r²SCAN+rVV10 gives IrRuO5 in Cmcm a net spin moment of 0.00 μB/atom. rev-vdW-DF2 gives PoTeSe in Cmc21 a net spin moment of 0.00 μB/atom. r²SCAN gives Mg3B2N4 in I213 a net spin moment of 0.00 μB/atom. r²SCAN+rVV10 gives Cr2CaSe4 in Fd-3m a net spin moment of 0.86 μB/atom. r²SCAN gives InGe3N5 in P-6m2 a net spin moment of 0.00 μB/atom. r²SCAN predicts that Cr7MnSi16 in P4/mmm has a net spin moment of 0.00 μB/atom. r²SCAN gives Mn3FeTe6 in P-31c a net spin moment of 0.71 μB/atom. HSE06 predicts that Na3NiAsO7C in P21/m has a net spin moment of 0.00 μB/atom. r²SCAN gives NbWMn6 in P3m1 a net spin moment of 0.00 μB/atom. r²SCAN+rVV10 predicts that Bi2ZnZr in C2/m has a net spin moment of 0.00 μB/atom. r²SCAN+rVV10 gives Ni3WP4 in P21/m a net spin moment of 0.00 μB/atom. r²SCAN+rVV10 gives TaY2S5 in C2/m a net spin moment of 0.00 μB/atom.